Calculated properties

| Crystal | Space group | System | Method | Remark | Highest optical phonon frequency at Γ [cm^-1] |
|---|---|---|---|---|---|
| Cu2Ni | I4/mmm | -2.4% strain along the [110] axis, no transverse cell relaxation | optPBE-vdW | without LO-TO splitting | 249 |